Computed values

LuScO3 (space group Pnma), (100) surface, 11.3 Å film by HSE12 (remark: doubtful: it includes the strain energy of another functional's geometry) → surface energy per unit area 1.44 J m-2
RuNi2Cu (space group P-6m2), (11-20) surface, 3.8 Å film by DFT (r2SCAN) (remark: doubtful: it includes the strain energy of another functional's geometry) → surface energy per unit area 2.40 J m-2
Ti3Fe4Ga (space group P4/mmm), neutral Fe vacancy (8-fold site), 32-atom cell by DFT (r2SCAN) (remark: doubtful: a label or description may not fit the structure that was computed) → average DOS within approximately ±0.4 eV of the Fermi level 0.380 states/eV per atom
Pt5Pd (space group P4/mmm), (110) surface, 7.8 Å film by hybrid DFT (HSE06) → theoretical E_gap 0.00 eV